{"formula": "VNbTi4Si4", "sg": "No. 83", "xc": "mBEEF", "DOS within ~0.4 eV of EF [states/eV per atom]": 0.540, "Ti2NbSi2–Ti2VSi2 mixing energy (P4/mbm endmembers as reference) [meV per atom]": 8.348}
{"formula": "ZrAg2Sr2Se3S2", "sg": "No. 12", "xc": "BLYP", "remark": "doubtful: it includes the strain energy of another functional's geometry", "enthalpy of formation [eV atom⁻¹]": -1.38}
{"formula": "La3Ir", "sg": "Pnma", "case": "(100) surface, 7.3 Å film", "xc": "DFT-HSE06", "calculated band gap Eg [eV]": 0.00}
{"formula": "Ga3Fe", "sg": "No. 136", "case": "iron-site rhodium (RhFe), 1 in 8", "xc": "DFT-r2SCAN", "remark": "doubtful", "lattice parameter a [Å]": 6.225, "cell length c [Å]": 6.526, "average distance from the impurity site to the 9 nearest atoms [Å]": 2.533, "lattice volume change on a per-atom basis [%]": 1.780}
{"formula": "CrIn2ScO6", "sg": "No. 146", "case": "chromium-site tin (SnCr), 1 in 4", "xc": "r2SCAN+rVV10", "remark": "doubtful: the moment doesn't fit the electron count, so bands are partly filled on this k-mesh", "net spin magnetisation per cell [Bohr magnetons]": 9.037, "maximum atom-resolved spin moment [Bohr magnetons]": 2.582}
{"formula": "Ta2RhCo", "sg": "Pmmm", "xc": "DFT (LDA)", "DOS within ~0.4 eV of EF [states/eV per atom]": 0.910}
{"formula": "SnGa2NiAg2La3", "sg": "No. 38", "xc": "DFT-r2SCAN", "mass density [g/cc]": 7.546, "avg. NN distance rNN [Å]": 2.863, "lattice parameter a [Å]": 4.216, "lattice constant b [Å]": 12.96, "cell length c [Å]": 7.646, "mean separation ⟨d⟩ between tin and its 12 closest neighbors [Å]": 3.194}
{"formula": "(110) PdMn2Hf3 surface", "sg": "No. 123", "case": "6.7 Å film", "xc": "r2SCAN+rVV10", "work function Φ [eV]": 4.21}
{"formula": "IrZr10Sb5", "sg": "No. 5", "case": "zirconium-site tantalum (TaZr) (site 4 of 6), 1 in 20", "xc": "DFT-HSE06", "DOS within ~0.4 eV of EF [states/eV per atom]": 0.548}
{"formula": "(110) CrMoV2 surface", "sg": "No. 123", "case": "8.4 Å film", "xc": "DFT-r2SCAN", "calculated band gap Eg [eV]": 0.00}
{"formula": "2H-MoTe2", "sg": "P63/mmc", "case": "Se substituting for Te, 6.25% Se", "xc": "DFT (LDA)", "calculated largest gap near EF [eV]": 0.726, "calculated energy gap between occupied and unoccupied states [eV]": 0.726, "measured": "undoped MoTe2 (2H, P63/mmc): band gap 1.0 eV"}
{"formula": "Zn8S3O2SeTe2", "sg": "Pmm2", "xc": "DFT-PBEsol", "DOS within ~0.4 eV of EF [states/eV per atom]": 0.120}
{"formula": "GaAu2Ba5", "sg": "No. 140", "case": "neutral gallium vacancy defect (VGa), 32-atom cell, from the pure elements", "xc": "DFT-r2SCAN", "energy of formation [eV]": 1.16}
{"formula": "Cu2Ni", "sg": "No. 164", "xc": "HSE12s", "calculated band gap Eg [eV]": 0.00}
{"formula": "NiPtW6", "sg": "No. 123", "case": "nickel-site manganese (MnNi), 1 in 4", "xc": "DFT-PBEsol", "DOS within ~0.4 eV of EF [states/eV per atom]": 0.831, "spin polarization around the Fermi energy [%]": -1.69, "net spin magnetisation per cell [Bohr magnetons]": 2.43, "maximum atom-resolved spin moment [Bohr magnetons]": 2.163}
{"formula": "(110) AgNiMg2 surface", "sg": "No. 225", "case": "6.7 Å film", "xc": "EAM (force field)", "surface formation energy [J/m²]": 0.71}
{"formula": "HgAg2GeS4", "sg": "No. 82", "xc": "DFT-r2SCAN", "mean atomic volume [Å3/atom]": 23.2}
{"formula": "(010) AuPtCa2 surface", "sg": "No. 11", "case": "8.8 Å film", "xc": "DFT-r2SCAN", "avg. NN distance rNN [Å]": 2.852, "distance between the top and bottom atomic planes of the slab [Å]": 6.586, "smallest interatomic separation [Å]": 2.781}
{"formula": "La2SbSe", "sg": "No. 166", "xc": "DFT-PBEsol", "lowest ω_opt(Γ) (< 0 if imaginary) [cm^-1]": 99.74}
{"formula": "TaRh4Al5", "sg": "P4/mmm", "case": "Ge substituting for Al (site 1 of 3), 1 in 20", "xc": "DFT-r2SCAN", "substitution energy [eV]": 1.95}
{"formula": "Mg2Zn3S5", "sg": "Imm2", "case": "(100) surface, 7.7 Å film", "xc": "DFT-PBEsol", "surface formation energy [J/m²]": 0.55}
{"formula": "ramsdellite TiO2", "sg": "Pnma", "xc": "HSE03", "calculated band gap Eg [eV]": 3.79, "measured": "TiO2 (phase not stated): band gap 3.2 eV"}
{"formula": "(100) RhLaMgSi2 surface", "sg": "No. 119", "case": "8.2 Å film", "xc": "DFT-HSE06", "remark": "doubtful: it includes the strain energy of another functional's geometry", "surface formation energy [J/m²]": 1.44}
{"formula": "Sr3Ir2Ga4", "sg": "C2/m", "case": "(010) surface, 6.7 Å film", "xc": "HSE12s", "calculated band gap Eg [eV]": 0.00}